[PBEsol] In2Al3P3As2 (R3m), (11-20) surface, 6.1 Å film: conduction band minimum below the vacuum level = 4.93 eV
[LAK] AlN (aluminum nitride), (10-10) surface, 5.4 Å thick: computed smallest direct gap = 3.084 eV; vs measured: bulk AlN (2H, P63mc): band gap 6.2 eV (300 K)
[PBEsol+D3] Al6As3PSb2 (C2): computed band-gap energy = 1.02 eV
[HSE06@PBE] GeBiSbTe2Se2, sheet: ionization potential = 5.73 eV
[HSE06] ordered Sn0.5Ge0.5Te, two-dimensional crystal (remark: doubtful): ionization potential = 4.14 eV
[WC] LiCo3Fe3Si2Ge2 (R3m): total magnetic moment per atom = 0.53 Bohr magnetons per atom
[SevenNet-l3i5 (machine-learned potential)] C2SiZr (R3m), (11-20) surface, 4.9 Å thick: surface energy per unit area = 1.17 J m⁻²
[WC] Pb3Se2Sn2Te3 (Imm2), (010) surface, 12.5 Å thick: conduction band minimum below the vacuum level = 3.66 eV
[r2SCAN] CNZr2 (P4/mmm), (110) surface, 6.9 Å thick: work function φ = 2.79 eV
[PBEsol] Ti (titanium) (P6/mmm): N(E) within ~0.2 eV of E_F = 0.960 states/eV per atom
[PBEsol] As2CrFe (Pmc21), (010) surface, 18.1 Å thick: surface energy per unit area = 2.00 J m⁻²
[PBE+D3(BJ)] β-triniobium octabromide, two-dimensional crystal, layer number N = 1: cleavage energy = 0.35 J m⁻²
[PBE+D3(BJ)] IrO4Pt (P-3m1), neutral V_{O} (next to 3 Ir), relative to the pure elements, supercell of 24 atoms: defect formation enthalpy ΔH_f = 2.56 eV
[revTPSS] AuCu3-type YSn3 (Pm-3m), neutral Y-on-Sn antisite, 32-atom cell, Y-rich (remark: doubtful: it includes the strain energy of another functional's geometry): defect formation enthalpy ΔH_f = -1.36 eV
[PBEsol] ordered GaP0.5As0.25Sb0.25 (R3m), (11-20) surface, 6.0 Å thick: computed band-gap energy = 0.17 eV
[MACE-MPA-0 (machine-learned potential)] ordered PbS0.8Se0.2 (R-3m): V/N = 27.8 Å³/atom
[SevenNet-l3i5 (machine-learned potential)] ordered Al0.75In0.25N (P-43m): bulk modulus B_0 = 170 GPa
[PBE] fcc iron, (110) surface, 9.9 Å thick: N(E) within ~0.2 eV of E_F = 1.351 states/eV per atom, spin polarisation of the electronic states near the Fermi level = -8.68 %, largest atomic spin magnetic moment = 2.904 Bohr magnetons
[PBEsol] CaBrCl (P2/m) (remark: doubtful: the cell's symmetry or starting geometry may have kept it from a lower structure): crystal density = 2.853 g/cm³, a-axis length = 6.538 Å, b = 4.225 Å, unit cell dimension c = 6.568 Å
[LDA] ordered PbS0.5Se0.5 (P4/nmm), (100) surface, 8.5 Å thick: ionization potential = 4.80 eV
[PBE] MnNaP (P4/nmm), (100) surface, 9.4 Å thick: N(E) within ~0.2 eV of E_F = 0.534 states/eV per atom, spin polarisation of the electronic states near the Fermi level = -31.53 %, largest atomic spin magnetic moment = 2.846 Bohr magnetons
[PBEsol+D3(BJ)] ordered InSe0.75S0.25 (Pm), two-dimensional crystal, layer number N = 1: average electron effective mass = 0.19 m_0
[PBE] Al4CuIr (R-3m), Ag_{Ir}, substitution level 1/4: ΔE_sub = 2.05 eV
[PBE+D3(BJ)] MoO10SiV2 (P-4): reciprocal of the direction-averaged inverse hole effective mass = 3.094 m_0, modulus of rigidity (Hill average) = 33.64 GPa, Young's modulus (Voigt–Reuss–Hill average) = 76.87 GPa, stiffness matrix element C11 = 136.5 GPa, stiffness matrix element C12 = -1.60 GPa
[vdW-DF2] Li2NbSbO6 (R-3), neutral O vacancy, 40-atom cell: computed widest gap in the density of states around E_F = 1.706 eV, computed energy of the lowest unoccupied state relative to the highest occupied state = 1.706 eV
[r2SCAN0] ordered Zr0.5Hf0.5SSe (P-3m1), neutral Zr_{Hf}, cell size N_atoms = 24: computed widest gap in the density of states around E_F = 1.741 eV, computed energy of the lowest unoccupied state relative to the highest occupied state = 1.741 eV
[LDA] TiOBr (titanium oxybromide) (Pmmn): N(E) within ~0.4 eV of E_F = 0.539 states/eV per atom
[r2SCAN+D3(BJ)] ordered HfS0.5SeTe0.5 (Pm), neutral Se_{S}, relative to the pure elements, supercell of 24 atoms: defect formation enthalpy ΔH_f = 0.48 eV
[PBE] ordered Hf0.5Zr0.5MoS4 (Pm) (remark: doubtful: it includes the strain energy of another functional's geometry): mixing enthalpy with respect to R3m ZrMoS4 and R3m HfMoS4 = 0.065 meV/atom
[r2SCAN] Mg3CdO4 (Pm-3m): V/N = 10.6 Å³/atom
[revPBE] ordered Cd0.5Hg0.5S0.5Se0.5 (P3m1), (11-20) surface, 6.3 Å thick: conduction band minimum below the vacuum level = 3.93 eV
[r2SCAN+D3(BJ)] NbSSe (Pm), Bi_{Nb} (next to 2 S and 4 Se), x_Bi = 25%: N(E) within ~0.4 eV of E_F = 0.407 states/eV per atom